First-principles data

Formula; Case; Theory; Remark; Gallium-71 quadrupolar coupling C_Q [MHz]
low-density non-crystalline InGaZnO4 (mass density 5.53 g/cm³); "Ga atom (bonded to 4 O; 3.08 Å from the defect) at interstitial H (charge -1; as H on metal; nearest metals Zn at 1.6 Å, Zn at 2.0 Å, Zn at 2.6 Å, Ga at 3.1 Å and Ga at 3.2 Å)"; HSE06 on r2SCAN geometries; "such values missed their lab check; a learned potential made the glass; usually not the lowest form at this charge"; -19.7